Within SCAN, In3Co2 (space group P-3m1, trigonal) (remark: doubtful: it includes the strain energy of another functional's geometry) is found to have a heat of formation of 0.06 eV per atom. Zn2MgPBr3 (space group Pm, monoclinic) was studied in hybrid DFT (HSE06), where its heat of formation equals -1.00 eV per atom. Ga2AlZn6V3 (space group C2/m, monoclinic) was studied in DFT-PBEsol, where its heat of formation equals -0.16 eV per atom. Cs2CaH4 (space group I4/mmm) was studied in OFR2, where its heat of formation equals -0.42 eV per atom. Within DFT (r2SCAN), AlGaInP3 (space group Cc, monoclinic) is found to have a heat of formation of -0.54 eV per atom. Within rSCAN, Al2Ga2N3As (space group Cm, monoclinic) (remark: doubtful: it includes the strain energy of another functional's geometry) is found to have a heat of formation of -0.65 eV per atom. AuAgBr2Cl2 (space group P-1, triclinic) was studied in rVV10, where its heat of formation equals -0.52 eV per atom. Within DFT (r2SCAN), AuZr4Hf (space group P4/mmm, tetragonal) is found to have a heat of formation of -0.19 eV per atom. Within DFT-PBEsol, Cd3LiTlO4 (space group Cm, monoclinic) is found to have a heat of formation of -1.06 eV per atom. BiAuOSe (space group Cmme, orthorhombic) was studied in DFT (r2SCAN), where its heat of formation equals -0.66 eV per atom. Within DFT (r2SCAN), SnCdCuAgS4 (space group I-4, tetragonal) is found to have a heat of formation of -0.50 eV per atom. InAl4P3Bi2 (space group R3m) was studied in DFT (r2SCAN), where its heat of formation equals -0.29 eV per atom.